[transition-state theory on r²SCAN+rVV10 (no better than guessing on published processes)] clean Ru(0001) vs. methylated amorphous SiO₂ as a proxy for SiOCH, with Si-CH₃ and OH densities of 2.8 and 1.4 nm⁻², initial uptake of bis(ethylcyclopentadienyl)ruthenium after the inhibitor N,N-dimethylaniline (100 Pa; a layer with a one-molecule gap in each cell wherever it stays), precursor partial pressure 10 Pa (remark: this method missed its lab check on sticking probabilities; first steps on ideal surfaces, not a film's selectivity; one patch of a glass that a learned potential made; the limits are for a further step that takes 1 s or no time; the slab may have a lower form; this approach missed its lab check on selectivity; uptake on Ru(0001) is rough; uptake on SiOCH may be too high): log10 uptake-rate ratio, Ru(0001) over SiOCH, at 150 °C (lower bound) = 18.8, upper limit of log10 of the uptake rate on Ru(0001) over that on SiOCH at 150 °C = 22.8